Computed values

| formula | system | functional | remark | q_IAO(O) in the ground state [e] |
|---|---|---|---|---|
| SiO2 on Si0.75Ge0.25(001) strained to Si | O atom (bonded to 2 Si at 1.61 Å with an angle of 158°; 3.4 Å from the defect's centre; 2.2 Å into the amorphous SiO2 from the interface) at interstitial H (charge +1; 4.5 Å into the amorphous SiO2 from the interface) in a stack | HSE06 | one small model of the interface; the alloy is an ordered stand-in | -0.92 |